Task: estimate the LAK on r²SCAN geometries result for an In atom (bonded to 5 O and 1 H; to 6 O without the defect; 2.37 Å from the defect) at an O vacancy holding one H (charge +1; as H on metal; the missing O was bonded to 3 In and 1 Ga; nearest metals Ga at 1.9 Å, In at 2.2 Å, In at 2.4 Å, In at 2.6 Å and Ga at 3.6 Å) in amorphous InGaZnO<sub>4</sub> (remark: such values missed their lab check, which had only other elements; a learned potential made the glass).
Answer: quadrupole coupling C_Q of ¹¹⁵In 286 MHz

Task: estimate the HSE06 on r²SCAN geometries result for an In atom (bonded to 5 O; 3.37 Å from the defect) at interstitial H (charge -1; as H on metal; nearest metals Zn at 1.7 Å, Ga at 1.8 Å, In at 2.6 Å, Ga at 3.2 Å and Zn at 3.2 Å) in amorphous phase of In-Ga-Zn-O with 3:1:2 cation stoichiometry (remark: such values missed their lab check, which had only other elements; a learned potential made the glass; usually not the lowest form at this charge).
Answer: quadrupole coupling C_Q of ¹¹⁵In 145 MHz

Q: What does HSE06 on r²SCAN geometries give for an In atom (bonded to 5 O; 2.61 Å from the defect) at an O vacancy (charge +2; the missing O was bonded to 4 In; nearest metals In at 2.1 Å, In at 2.3 Å, In at 2.6 Å, In at 2.7 Å and Zn at 3.0 Å) in a-In-Zn-O (cation ratio In:Zn = 1:1) (remark: such values missed their lab check, which had only other elements; a learned potential made the glass; includes a lasting rearrangement of the glass)?
A: The quadrupole coupling C_Q of ¹¹⁵In is 221 MHz.

Task: estimate the HSE06 on r²SCAN geometries result for an In atom (neighbours O at 2.06, 2.25, 2.26, 2.27 and 2.29 Å; H at 1.83 Å; nearest metal Zn at 3.12 Å; 1.83 Å from the defect) at interstitial H (charge -1; as H on metal; nearest metals In at 1.8 Å, In at 2.0 Å, In at 2.9 Å, In at 3.0 Å and Ga at 3.0 Å) in amorphous In-Ga-Zn oxide (In:Ga:Zn = 4:1:1) (remark: such values missed their lab check, which had only other elements; a learned potential made the glass; usually not the lowest form at this charge).
Answer: quadrupole coupling C_Q of ¹¹⁵In -348 MHz and field-gradient asymmetry η 0.26

Q: What does LAK on r²SCAN geometries give for an In atom (with a share of the trapped electrons; neighbours O at 2.10, 2.15, 2.25 and 2.30 Å; nearest metal In at 2.84 Å; 1.83 Å from the defect) at an O vacancy (charge 0; the missing O was bonded to 4 In; nearest metals In at 1.7 Å, In at 1.8 Å, In at 2.5 Å, Zn at 2.9 Å and In at 2.9 Å) in a-In-Zn-O (cation ratio In:Zn = 1:2) (remark: such values missed their lab check, which had only other elements; a learned potential made the glass; includes a lasting rearrangement of the glass)?
A: The quadrupole coupling C_Q of ¹¹⁵In is 295 MHz and the field-gradient asymmetry η is 0.26.

Task: estimate the HSE06 on r²SCAN geometries result for an In atom (bonded to 6 O; 3.49 Å from the defect) at interstitial H (charge +1; as a hydroxyl; nearest metals Zn at 2.4 Å, Ga at 2.5 Å, In at 2.7 Å, Zn at 2.8 Å and Ga at 3.1 Å) in amorphous phase of In-Ga-Zn-O with 2:1:1 cation stoichiometry (remark: such values missed their lab check, which had only other elements; a learned potential made the glass).
Answer: quadrupole coupling C_Q of ¹¹⁵In 248 MHz

Task: estimate the LAK on r²SCAN geometries result for an In atom (bonded to 6 O; 2.56 Å from the defect) at an O vacancy (charge +2; the missing O was bonded to 4 In and 1 Ga; nearest metals Ga at 2.2 Å, In at 2.2 Å, In at 2.4 Å, In at 2.5 Å and In at 2.6 Å) in a-In-Ga-O (cation ratio In:Ga = 3:1) (remark: such values missed their lab check, which had only other elements; a learned potential made the glass; includes a lasting rearrangement of the glass).
Answer: quadrupole coupling C_Q of ¹¹⁵In -201 MHz

Q: What does r2SCAN give for an In atom (with a share of the trapped electrons; neighbours O at 2.10, 2.13, 2.14 and 2.22 Å; nearest metal In at 3.05 Å; 1.91 Å from the defect) at an O vacancy (charge 0; the missing O was bonded to 3 In; nearest metals In at 1.9 Å, In at 1.9 Å, In at 2.0 Å, Ga at 3.5 Å and In at 3.8 Å) in amorphous phase of In-Ga-Zn-O with 3:1:1 cation stoichiometry (remark: such values missed their lab check, which had only other elements; a learned potential made the glass)?
A: The quadrupole coupling C_Q of ¹¹⁵In is 265 MHz and the field-gradient asymmetry η is 0.48.

Q: What does r2SCAN give for an In atom (with a share of the trapped electrons; neighbours O at 2.19, 2.29, 2.36 and 2.45 Å; nearest metal Zn at 2.55 Å; 2.69 Å from the defect) at interstitial H (charge -1; as a hydroxyl; nearest metals Zn at 2.5 Å, In at 2.7 Å, Ga at 2.7 Å, Ga at 2.9 Å and Ga at 3.0 Å) in amorphous In-Ga-Zn oxide (In:Ga:Zn = 2:1:2) (remark: such values missed their lab check, which had only other elements; a learned potential made the glass; it may ionize in a larger cell; metals trap two of the electrons, and in HSE06 such forms are almost never as stable as charge +1; includes a lasting rearrangement of the glass)?
A: The quadrupole coupling C_Q of ¹¹⁵In is -287 MHz and the field-gradient asymmetry η is 0.37.

Task: estimate the HSE06 on r²SCAN geometries result for an In atom (bonded to 5 O and 1 H; to 6 O without the defect; 2.04 Å from the defect) at an O vacancy holding two H (charge +2; as one H on metal and a hydroxyl; the missing O was bonded to 3 In; nearest metals In at 1.8 Å, In at 2.3 Å, In at 2.3 Å, In at 3.2 Å and In at 3.6 Å) in amorphous In-Ga-Zn oxide (In:Ga:Zn = 10:1:1) (remark: such values missed their lab check, which had only other elements; a learned potential made the glass).
Answer: quadrupole coupling C_Q of ¹¹⁵In -169 MHz

Task: estimate the LAK on r²SCAN geometries result for an In atom (bonded to 6 O; 3.76 Å from the defect) at an O vacancy holding two H (charge +2; as one H on metal and a hydroxyl; the missing O was bonded to 1 In and 2 Ga; nearest metals In at 2.0 Å, Ga at 2.2 Å, Ga at 2.2 Å, Ga at 3.2 Å and In at 3.3 Å) in a-In-Ga-O (cation ratio In:Ga = 1:1) (remark: such values missed their lab check, which had only other elements; a learned potential made the glass; the structure isn't a minimum in HSE06; the sign means little, as η is near 1).
Answer: quadrupole coupling C_Q of ¹¹⁵In 215 MHz

Q: What does LAK on r²SCAN geometries give for an In atom (bonded to 5 O; 3.37 Å from the defect) at interstitial H (charge +1; as a hydroxyl; nearest metals Zn at 2.4 Å, In at 2.5 Å, In at 2.8 Å, In at 3.0 Å and In at 3.1 Å) in amorphous phase of In-Ga-Zn-O with 5:1:3 cation stoichiometry (remark: such values missed their lab check, which had only other elements; a learned potential made the glass)?
A: The quadrupole coupling C_Q of ¹¹⁵In is 389 MHz.